- van der Waals stack of two oppositely oriented SnS2 monolayers in the AbC AcB arrangement, at -2% biaxial strain, sites lettered from the bottom, anions in capitals: rev-vdW-DF2 (remark: not checked against measurements; sensitive to the choice of valence shells) perpendicular distance between facing atomic planes of neighbouring layers 2.981 angstrom
- parallel-stacked bilayer WS2 in AbA BcB registry, under a vertical pressure of 4 GPa, sites lettered from the bottom, anions in capitals: rev-vdW-DF2 (remark: not checked against measurements; sensitive to the choice of valence shells) perpendicular distance between facing atomic planes of neighbouring layers 2.727 angstrom
- a bilayer of WSSe (Se-W-S from the bottom) on WSSe (S-W-Se from the bottom) in AbA BaB stacking, sites lettered from the bottom, anions in capitals: LDA (remark: not checked against measurements) perpendicular distance between facing atomic planes of neighbouring layers 3.087 angstrom, interlayer shear frequency ωS in the rigid-layer model 19.6 cm-1, interlayer breathing mode frequency in the rigid-layer approximation 29.1 cm-1
- AA-stacked bilayer 1T-ZrSe2, sites lettered from the bottom, anions in capitals: r2SCAN+rVV10 perpendicular distance between facing atomic planes of neighbouring layers 3.076 angstrom, interlayer shear frequency ωS in the rigid-layer model 17.0 cm-1, interlayer breathing mode frequency in the rigid-layer approximation 32.1 cm-1
- van der Waals stack of two oppositely oriented PtS2 monolayers in the AbC AcB arrangement, sites lettered from the bottom, anions in capitals: optB86b-vdW (remark: not checked against measurements; sensitive to the choice of valence shells) perpendicular distance between facing atomic planes of neighbouring layers 2.807 angstrom
- parallel-stacked bilayer WSe2 in AbA BcB registry, at +1% biaxial strain, sites lettered from the bottom, anions in capitals: LDA (remark: not checked against measurements) perpendicular distance between facing atomic planes of neighbouring layers 3.055 angstrom, change in electrostatic potential from the bottom vacuum to the top vacuum -72.3 mV, interlayer shear frequency ωS in the rigid-layer model 16.8 cm-1, interlayer breathing mode frequency in the rigid-layer approximation 26.1 cm-1, EVB(K) − E_(VB−1)(K) 84 meV, ΔV (electrostatic potential averaged over atomic sites, top layer − bottom layer) -69.7 mV
- a bilayer of PtSSe (S-Pt-Se from the bottom) on H-MoTe2 in AbA BcA stacking, sites lettered from the bottom, anions in capitals, strained to a common lattice: rev-vdW-DF2 (remark: not checked against measurements; sensitive to the choice of valence shells) perpendicular distance between facing atomic planes of neighbouring layers 2.943 angstrom
- van der Waals stack of two oppositely oriented HfS2 monolayers in the AbC AcB arrangement, at -2% biaxial strain, sites lettered from the bottom, anions in capitals: rev-vdW-DF2 (remark: not checked against measurements; sensitive to the choice of valence shells) perpendicular distance between facing atomic planes of neighbouring layers 3.008 angstrom
- van der Waals stack of two oppositely oriented HfSe2 monolayers in the AbC AcB arrangement, at -4% biaxial strain, sites lettered from the bottom, anions in capitals: rev-vdW-DF2 (remark: not checked against measurements; rough, as the gap is nearly or fully closed; sensitive to the choice of valence shells) perpendicular distance between facing atomic planes of neighbouring layers 3.097 angstrom
- two-layer vdW heterostructure stacked AbA BaB with MoSe2 beneath H-MoSTe (Te-Mo-S from the bottom), sites lettered from the bottom, anions in capitals, strained to a common lattice: rev-vdW-DF2 (remark: not checked against measurements; sensitive to the choice of valence shells) perpendicular distance between facing atomic planes of neighbouring layers 3.308 angstrom
- an antiparallel bilayer of SnSe2 in AbC AcB stacking, under a vertical pressure of 1 GPa, sites lettered from the bottom, anions in capitals: rev-vdW-DF2 (remark: not checked against measurements; sensitive to the choice of valence shells) perpendicular distance between facing atomic planes of neighbouring layers 2.725 angstrom
- parallel bilayer of CdI2-type PbCl2 on InSe in AbbA BcA stacking, sites lettered from the bottom, anions in capitals, strained to a common lattice: r2SCAN+rVV10 (remark: not checked against measurements) perpendicular distance between facing atomic planes of neighbouring layers 3.025 angstrom, change in electrostatic potential from the bottom vacuum to the top vacuum 85.9 mV, interlayer shear frequency ωS in the rigid-layer model 13.1 cm-1, interlayer breathing mode frequency in the rigid-layer approximation 24.2 cm-1, areal density of electrons transferred from the bottom to the top layer -1.47 ×10¹² cm⁻²
- AbA BaB configuration of single-layer MoSSe atop single-layer MoSe2 with the Se face of the Se-Mo-S sandwich in contact, sites lettered from the bottom, anions in capitals, strained to a common lattice: optB86b-vdW (remark: not checked against measurements; sensitive to the choice of valence shells) perpendicular distance between facing atomic planes of neighbouring layers 3.188 angstrom
- bilayer In2S3 in the α-In2Se3 structure with oppositely polarized layers (tetrahedral sides inward, AcBbA BcCaB stacking), sites lettered from the bottom, anions in capitals: optB86b-vdW (remark: not checked against measurements; a layer's own planes slip at some shifts, so it may keep its form only by symmetry; sensitive to the choice of valence shells) perpendicular distance between facing atomic planes of neighbouring layers 2.969 angstrom
- two-quintuple-layer α-In2Se3 slab with stacking sequence AcBbA-BcCaB and both tetrahedral sides adjoining the van der Waals gap, at -1% biaxial strain, sites lettered from the bottom, anions in capitals: rev-vdW-DF2 (remark: not checked against measurements; a layer's own planes slip at some shifts, so it may keep its form only by symmetry; sensitive to the choice of valence shells) perpendicular distance between facing atomic planes of neighbouring layers 3.048 angstrom
- a parallel bilayer of MoSe2 in AbA BcB stacking, at -2% biaxial strain, sites lettered from the bottom, anions in capitals: optB86b-vdW (remark: not checked against measurements; sensitive to the choice of valence shells) perpendicular distance between facing atomic planes of neighbouring layers 3.208 angstrom
- SnS2 (top)/GaSe (bottom) bilayer with antiparallel orientation and AbbA BaC stacking, sites lettered from the bottom, anions in capitals, strained to a common lattice: r2SCAN+rVV10 (remark: not checked against measurements) perpendicular distance between facing atomic planes of neighbouring layers 3.184 angstrom, change in electrostatic potential from the bottom vacuum to the top vacuum -73.7 mV, interlayer shear frequency ωS in the rigid-layer model 15.8 cm-1, interlayer breathing mode frequency in the rigid-layer approximation 29.2 cm-1, areal density of electrons transferred from the bottom to the top layer 2.46 ×10¹² cm⁻²
- a parallel bilayer of MoS2 in AbA BcB stacking, under a vertical pressure of 1 GPa, sites lettered from the bottom, anions in capitals: optB86b-vdW (remark: not checked against measurements; sensitive to the choice of valence shells) perpendicular distance between facing atomic planes of neighbouring layers 2.924 angstrom
- bilayer of WSSe (S-W-Se from the bottom) on MoSSe (Se-Mo-S from the bottom) in AbA BaB stacking, sites lettered from the bottom, anions in capitals, strained to a common lattice: rev-vdW-DF2 (remark: not checked against measurements; sensitive to the choice of valence shells) perpendicular distance between facing atomic planes of neighbouring layers 3.034 angstrom
- van der Waals stack of two oppositely oriented PtSe2 monolayers in the AbC AcB arrangement, at -2% biaxial strain, sites lettered from the bottom, anions in capitals: r2SCAN+rVV10 (remark: not checked against measurements) perpendicular distance between facing atomic planes of neighbouring layers 3.062 angstrom, change in electrostatic potential from the bottom vacuum to the top vacuum 72.8 mV, interlayer shear frequency ωS in the rigid-layer model 15.5 cm-1, interlayer breathing mode frequency in the rigid-layer approximation 23.7 cm-1, ΔV (electrostatic potential averaged over atomic sites, top layer − bottom layer) 64.4 mV, areal density of electrons transferred from the bottom to the top layer -2.36 ×10¹² cm⁻²
- bilayer Ga2Se3 in the α-In2Se3 structure with oppositely polarized layers (tetrahedral sides inward, AcBbA BcCaB stacking), sites lettered from the bottom, anions in capitals: rev-vdW-DF2 (remark: not checked against measurements; sensitive to the choice of valence shells) perpendicular distance between facing atomic planes of neighbouring layers 3.212 angstrom
- an antiparallel bilayer of WSi2N4 in AbBcBbA CbBaBbC stacking, sites lettered from the bottom, anions in capitals: r2SCAN+rVV10 perpendicular distance between facing atomic planes of neighbouring layers 3.125 angstrom, interlayer shear frequency ωS in the rigid-layer model 8.2 cm-1, interlayer breathing mode frequency in the rigid-layer approximation 26.2 cm-1
- parallel bilayer of H-WTe2 on H-MoTe2 in AbA BcB stacking, sites lettered from the bottom, anions in capitals, strained to a common lattice: optB86b-vdW (remark: not checked against measurements; sensitive to the choice of valence shells) perpendicular distance between facing atomic planes of neighbouring layers 3.464 angstrom
- parallel bilayer of ZrS2 on H-MoTe2 in AbA BcA stacking, sites lettered from the bottom, anions in capitals, strained to a common lattice: rev-vdW-DF2 (remark: not checked against measurements; rough, as the gap is nearly or fully closed; sensitive to the choice of valence shells) perpendicular distance between facing atomic planes of neighbouring layers 3.112 angstrom